DFT results

formula, symmetry, functional, volume [Å³ per atom]
RhAsTe, No. 31, r2SCAN, 20.6